Calculated properties

1. amorphous SiO2 with 4.1 OH per nm², reaction [C4H9O3P]H* + HfCp2Me2 → [C4H9O3P]Hf(C5H5)2Me* + CH4 (HfCp2Me2 = bis(cyclopentadienyl)dimethylhafnium) at a full inhibitor layer of butylphosphonic acid (bound by BuPO3H2 + OH* → PC4H10O3* + H2O; 3.4 per nm²), less one molecule per cell,, 1.45 nm² cell: optB88-vdW//r2SCAN+rVV10 (remark: not checked against measurements; one patch of a glass that a learned potential made; the slab has a lower form) apparent barrier (transition state vs. separated reactants) -0.53 eV, energy barrier with respect to the adsorbed state 0.61 eV, reaction energy before product desorption, relative to the separated reactants -3.29 eV, reaction energy between isolated reactants and isolated products -2.89 eV